DFT results

Within HSE06, Mg₂NiS₂O₆F₈ in C2/m is found to have a theoretical energy gap of 2.44 eV.

Within r2SCAN, SrPdSe in I4/mmm is found to have a theoretical energy gap of 0.28 eV.